First-principles data

Measurements on Co2MnAl (Fm-3m) find a saturation moment per atom of 1.01 μB (bulk). According to r2SCAN, Co2MnAl (P4/mmm) has a net spin moment of 0.00 μB/atom.

At the PBEsol level, ZrSiS(0 0 1) (P4/nmm, #129) shows a surface energy γ of 0.46 J m⁻².